MgFe4Rh5 (P4/mmm), (110) surface, 8.4 Å film; HSE03; density of electronic states g(E) within roughly 0.2 eV on either side of the Fermi level: 0.333 states/eV per atom; spin polarization P close to the Fermi level: -46.24 %; maximum local spin moment: 3.646 μ_B